Computed values

An ordered monolayer of the phosphonic acid C12H11O3P (R-PO(OH)2 → RPO3H* + ½ H2, R = biphenyl-4-yl) on bare Co(0001) (3.17 molecules per nm², 1 per cell) was studied in rev-vdW-DF2, where its average number of molecule–surface bonds equals 3 per molecule and its avg. bond length, adsorbate O to substrate Co equals 2.12 Å.
Within ωB97M-V//ωB97X-D3(BJ), the gas-phase dissociation Sb(SMe)3⁺ → Sb(SMe)2⁺ + SMe (remark: not checked against measurements) is found to have an E_diss at 0 K of 1.26 eV.
Within DD-PBE0 on HSE06 geometries, a pair made of a La dopant on a Zr site and a Ta dopant on a Zr site in m-O2Zr (charge -1, spin 1/2, about C1 symmetry, nucleus: Ta with 7 O at 1.99 to 2.25 Å, part of the defect and with the most spin) (remark: transition-metal guests' couplings missed their lab check; much of the isotropic part may be the PAW potential's error; the PAW potential made test molecules' isotropic parts too large; the orbital term is left out, and may be large; the isotropic part lacks core polarization) is found to have an isotropic hyperfine interaction parameter for tantalum-181 of -494 MHz.
Na migration by the vacancy mechanism in Hf (space group P63/mmc) (on Hf's site, paired with a vacancy of Hf) was studied in optB86b-vdW on r2SCAN geometries (remark: the same calculation in r2SCAN missed its lab check on differences between solutes), where its Ea for diffusion, equilibrium cv equals 3.18 eV and its Q at fixed vacancy concentration equals 0.85 eV.